Calculated properties

## CaCu2Zn3 [P6/mmm], point defect Zn_Cu^0, supercell size: 36 atoms
HSE06 results
density of states within about 0.4 eV of the Fermi level: 0.368 states/eV per atom

## Ba2V3O9 [P21], point defect Ta_V (site 2 of 3), 1 of 6 replaced
HSE06 results
calculated gap between filled and empty levels: 3.030 eV
net spin moment of the cell: 2 μB
largest spin moment on one atom: 0.780 μB

## Sr2CuO3 [Immm]
PBEsol+DMFT results
largest lasting moment of a d shell in the paramagnet: 0.136 μB
largest instantaneous moment of a d shell: 0.759 μB

## Ga6Ge5 [R-3c], point defect Ge_Ga^0, gallium-rich, 44 atoms/cell
PBEsol results
remark: doubtful
defect formation energy: 0.49 eV

## SnGe4Se3Te2 [P1], neutral Ge-on-Te antisite (3-fold site), 30-atom cell, from the pure elements
vdW-DF results
remark: doubtful: it relaxed to a cell whose proportions differ from the given one's by over 8%
defect formation energy: 1.60 eV

## Ge6SnSe8, atomically thin sheet
r2SCAN results
calculated widest gap near the Fermi level: 0.869 eV
calculated gap between filled and empty levels: 0.869 eV

## LaPdIn4Ga2 [P4/mmm], neutral C interstitial, 32-atom cell
BEEF-vdW results
density of states within about 0.4 eV of the Fermi level: 0.357 states/eV per atom

## MgBeSn2P4 [I-4]
HSE06 results
elastic constant C44: 52.17 GPa
Poisson's ratio (Hill average): 0.263
longitudinal speed of sound in a polycrystal: 5.823 km/s
transverse speed of sound in a polycrystal: 3.300 km/s
elastic Debye temperature: 389.3 K

## Cu4Mg2SiGeSe8 [Amm2]
PBEsol results
calculated band gap: 0.33 eV

## Fe6Co, (11-20) film, about 10 Å thick ({321} on the underlying cubic axes), with Ru for the outermost Fe
HSE06 results
density of states within about 0.2 eV of the Fermi level: 0.366 states/eV per atom
spin polarisation near the Fermi level: -20.21 %
largest spin moment on one atom: 3.235 μB

## V3C2 [Cmcm]
LDA results
remark: doubtful: it includes the strain energy of another functional's geometry
energy of formation: -0.58 eV/atom

## BaAuSbSe3 [P21/m], (010) surface, 6.1 Å film
HISS+SOC results
calculated smallest direct gap: 1.786 eV

## LaZrTe3 [C2/m], (100) slab, 12.6 Å thick layer
HSE12s results
density of states within about 0.2 eV of the Fermi level: 0.569 states/eV per atom

## LiAgGa2Se4 [I-4], point defect V_Ga^0 (site 2 of 2), relative to the pure elements, supercell of 32 atoms
r2SCAN results
defect formation energy: 4.56 eV

## MnRhCoGe [F-43m], point defect Pt_Rh, 1 of 8 replaced
r2SCAN results
substitution energy: 0.12 eV

## VNiGe [Pnma], (001) slab, 14.0 Å thick layer
OFR2 results
density of states within about 0.2 eV of the Fermi level: 0.830 states/eV per atom

## ZrRhCuSi2 [I-4m2], point defect Zn_Cu, 1 of 5 replaced
r2SCAN results
density of states within about 0.4 eV of the Fermi level: 0.394 states/eV per atom

## Ba2CdAsBi [Cmc21], Ge substituting for As, 1 in 6
r2SCAN+D3(BJ) results
net spin moment of the cell: 0.909 μB
largest spin moment on one atom: 0.302 μB

## Hf2Pt9Zn [P4/mmm], point defect Sc_Hf, 1 of 8 replaced
r2SCAN results
lattice constant a: 3.980 Å
lattice constant c: 11.82 Å
mean distance from the doped site to its 12 nearest neighbours: 2.821 Å
change in volume per atom: -0.174 %

## LiZrRhSn [F-43m], (110) slab, 9.0 Å thick layer
HSE06 results
ionization energy: 3.21 eV

## Mg3InAlO6 [R3m], N substituting for O (site 3 of 6), 1 in 18
SCAN+rVV10 results
net spin moment of the cell: 1 μB
largest spin moment on one atom: 0.555 μB

## ordered Sc0.25In0.375Ga0.375N [Cm], point defect In_Ga^0 (site 2 of 3), relative to the pure elements, supercell of 32 atoms
HSE06 results
defect formation energy: 1.05 eV

## BaIrGeO6 [P312]
MACE-MPA-0 (machine-learned potential) results
remark: not the ground state
volume: 15.3 Å³/atom

## Ga8P2As3Sb3 [Pm], Sn substituting for Ga (site 1 of 8), 1 in 16
HSE06 results
substitution energy: 1.43 eV